## As1 Ca1 Ge2 P1 (P2/m)
rVV10 results
formation energy: -0.46 eV/atom

## Pt1 Ru1 Sc1 Sn1 (I-4m2)
PET-MAD-S 1.6 (machine-learned potential) results
formation energy: -0.76 eV/atom